Simulation summary

Q: What does r²SCAN give for an O atom (bonded to 2 In and 2 Zn; 2.64 Å from the defect) at interstitial H (charge +1; as a hydroxyl; nearest metals Ga at 2.4 Å, Zn at 2.5 Å, Zn at 2.6 Å, In at 2.9 Å and Zn at 2.9 Å) in amorphous InGaZnO4 (cooled at 270 K/ps) (remark: such values missed their lab check; a learned potential made the glass; includes a lasting rearrangement of the glass)?
A: The quadrupole coupling C_Q of ¹⁷O is 2.04 MHz and the field-gradient asymmetry η is 0.48.